Calculated properties

When the Si dangling bond with one O and two C back-bonds close to the interface between a SiO2 overlayer and 3C-SiC(001) (0.7 Å into the 3C-SiC from interface 1) is calculated with HSE06 hybrid DFT (remark: one site in one model; one charge is only metastable; this method failed its lab check), the vertical level above valence band of 3C-SiC (charge -1 to 0) is 2.13 eV, the relaxation energy after the vertical transition (charge -1 to 0) is 0.76 eV and the mass-weighted displacement ΔQ between the charge states (0/-1) is 2.1 amu^½ Å.